* 1T-TiS2 (P-3m1), +2% uniaxial strain along [11-20], other dimensions held: r2SCAN+rVV10 E_strained − E_unstrained 3.214 meV atom⁻¹, stress along the uniaxial loading direction (positive for tension) 2.985 GPa
* 4H-Ge, under uniaxial strain of -2.4% in the [11-20] direction, other dimensions fixed: SG4 E_strained − E_unstrained 6.172 meV atom⁻¹, stress along the uniaxial loading direction (positive for tension) -3.580 GPa
* tetragonal Ir3In2Al (No. 123), +1.2% biaxial strain parallel to (001): PET-OMat-S (machine-learned potential) E_strained − E_unstrained 2.772 meV atom⁻¹, mean in-plane stress σ_∥ (positive = tensile) 2.312 GPa
* orthorhombic Si2CN4 (No. 41), under uniaxial strain of +2.4% in the [100] direction, other dimensions fixed: DFT (PBEsol) E_strained − E_unstrained 4.339 meV atom⁻¹, stress along the uniaxial loading direction (positive for tension) 4.442 GPa
* monoclinic YScIn2N4 (No. 12), +2.4% biaxial strain parallel to (001): DFT (PBEsol) E_strained − E_unstrained 12.76 meV atom⁻¹, mean in-plane stress σ_∥ (positive = tensile) 6.261 GPa
* CoSi (Immm), +1.12% shear strain between [010] and [001]: GFN1-xTB (tight binding) E_strained − E_unstrained 0.607 meV atom⁻¹, shearing stress 1.420 GPa
* epsilon-Bi2O3 (No. 56), -1.5% biaxial strain parallel to (100): DFT (PBEsol) E_strained − E_unstrained 2.352 meV atom⁻¹, mean in-plane stress σ_∥ (positive = tensile) -1.460 GPa
* alpha-Bi2SeO5 (No. 39), +4.5% biaxial strain parallel to (001): SevenNet-l3i5+D3(BJ) (machine-learned potential) E_strained − E_unstrained 12.78 meV atom⁻¹, mean in-plane stress σ_∥ (positive = tensile) 2.494 GPa
* cubic PbSe2 (No. 205), +2.4% biaxial strain parallel to (111): GFN1-xTB (tight binding) E_strained − E_unstrained 6.756 meV atom⁻¹, mean in-plane stress σ_∥ (positive = tensile) 1.726 GPa
* rhombohedral ordered Cd0.25Zn0.75Se (No. 160), +1.2% biaxial strain parallel to (11-20): DFT (PBEsol) E_strained − E_unstrained 2.299 meV atom⁻¹, mean in-plane stress σ_∥ (positive = tensile) 1.288 GPa
* In3Al2GaSb6 (P31m), +0.75% biaxial strain in the (0001) plane: r2SCAN meta-GGA E_strained − E_unstrained 1.204 meV atom⁻¹, mean in-plane stress σ_∥ (positive = tensile) 0.791 GPa
* trigonal AlB5N6 (No. 156), +1.5% biaxial strain parallel to (0001): GFN1-xTB (tight binding) E_strained − E_unstrained 7.007 meV atom⁻¹, mean in-plane stress σ_∥ (positive = tensile) 10.74 GPa
* orthorhombic Sn7C (No. 25), uniaxial strain ε = -0.75% along [001]: SevenNet-l3i5 (machine-learned potential) E_strained − E_unstrained 0.137 meV atom⁻¹, stress along the uniaxial loading direction (positive for tension) -0.187 GPa
* orthorhombic Na2PbI4 (No. 65), +1.2% biaxial strain parallel to (001): DFT-LDA E_strained − E_unstrained 0.878 meV atom⁻¹, mean in-plane stress σ_∥ (positive = tensile) 0.335 GPa
* beta-PbO2, +1.2% biaxial strain parallel to (100): vdW-DF3-opt1 E_strained − E_unstrained 0.577 meV atom⁻¹, mean in-plane stress σ_∥ (positive = tensile) 1.674 GPa
* tetragonal BeHgS2 (No. 115), uniaxial strain ε = -2.25% along [001]: DFT (PBEsol) E_strained − E_unstrained 1.949 meV atom⁻¹, stress along the uniaxial loading direction (positive for tension) -1.398 GPa
* ScGaAl2N4 (R3m), +2.25% biaxial strain in the (0001) plane, other dimensions held: PET-OMAD-S+D3(BJ) (machine-learned potential) E_strained − E_unstrained 14.88 meV atom⁻¹, mean in-plane stress σ_∥ (positive = tensile) 8.883 GPa
* Ga2AlP3 (I-4m2), +1.5% biaxial strain in the (001) plane, other dimensions held: r2SCAN meta-GGA E_strained − E_unstrained 5.147 meV atom⁻¹, mean in-plane stress σ_∥ (positive = tensile) 2.824 GPa
* rhombohedral NaFeS3 (No. 148), (0001) in-plane biaxial strain of +2%, no out-of-plane cell relaxation: DFT (PBEsol) E_strained − E_unstrained 6.836 meV atom⁻¹, mean in-plane stress σ_∥ (positive = tensile) 2.813 GPa
* K2ThBr6 (P-31m), +2% uniaxial strain along [11-20]: r2SCAN+D3(BJ) E_strained − E_unstrained 0.660 meV atom⁻¹, stress along the uniaxial loading direction (positive for tension) 0.275 GPa
* rhombohedral CsAuF6 (No. 148), -1% biaxial strain parallel to (10-10): vdW-DF-C09 E_strained − E_unstrained 0.669 meV atom⁻¹, mean in-plane stress σ_∥ (positive = tensile) -0.682 GPa
* monoclinic Fr6H2BrCl3 (No. 8), -3% biaxial strain parallel to (100): DFT (PBEsol) E_strained − E_unstrained 3.511 meV atom⁻¹, mean in-plane stress σ_∥ (positive = tensile) -0.468 GPa
* tetragonal ordered Hf0.75Zr0.25O2 (No. 115), -0.75% biaxial strain parallel to (100): PET-MAD-S 1.6+D3(BJ) (machine-learned potential) E_strained − E_unstrained 1.193 meV atom⁻¹, mean in-plane stress σ_∥ (positive = tensile) -2.406 GPa
* monoclinic Ga3AlPN3 (No. 6), uniaxial strain ε = +1.6% along [100]: SevenNet-0 (machine-learned potential) E_strained − E_unstrained 1.554 meV atom⁻¹, stress along the uniaxial loading direction (positive for tension) 2.335 GPa